According to a hydrogen-like model (on r2SCAN+rVV10's band mass), a Se atom occupying an As lattice site in Ba3BiAs in P21/c, no. 14 (remark: a hydrogen-like estimate) has a defect's deepest level by HSE06, from the nearer band edge of 0.01 eV and a Se's donor level below the conduction-band bottom, by HSE06 of 0.01 eV.
At the r2SCAN meta-GGA level, LiBaThZnSi2 in P3m1 (remark: the magnetic order is undecided) shows a largest atomic moment of 0.08 μB, a magnetisation of 0.05 T and a size of the spin polarisation at Fermi level of 16 %.